Computed values

crystal	case	theory	remark	result
substrate-free HfO₂ film with a thickness of 6 cation layers, cut parallel to the (001) plane of the polar Pca21 crystal	polar axis c, with 1 × (Cl⁻ added on the positive face and H⁺ added on the negative face) per 26 Å² cell	HSE06 on r2SCAN+rVV10 geometries	not checked against measurements; sensitive to the arrangement of H; the k-mesh can miss a band edge	ionization energy I at the face with positive polarization charge 7.60 eV; VBM depth below the vacuum level of the negative polar face 7.14 eV; electron affinity of the positive polar surface 2.65 eV; electron affinity E_vac − EC on the side with negative bound polarization charge 2.20 eV; theoretical Eg (counting any surface states) 4.95 eV
a free-standing (001) film of 2 cation layers cut from polar orthorhombic (Pca21) Hf0.5Zr0.5O2	polar axis c, Hf and Zr in alternate planes, bare, faces named by its polarization as cut	r2SCAN+rVV10	not checked against measurements; the film left that phase as it relaxed, and what it became depends on the search; the k-mesh can miss a band edge	ionization energy I at the face with positive polarization charge 7.51 eV; VBM depth below the vacuum level of the negative polar face 7.51 eV; electron affinity of the positive polar surface 2.92 eV; electron affinity E_vac − EC on the side with negative bound polarization charge 2.92 eV; theoretical Eg (counting any surface states) 4.59 eV
isolated slab with 8 metal-atom layers built from bulk P21/c ZrO₂ in the (011) orientation	with 1 × (O added as a peroxide) on each face per 38 Å² cell	r2SCAN+rVV10	not checked against measurements; the k-mesh can miss a band edge	ionisation energy (mean of both faces) 6.88 eV; electron affinity E_vac − EC (avg. of both sides) 3.00 eV; theoretical Eg (counting any surface states) 3.88 eV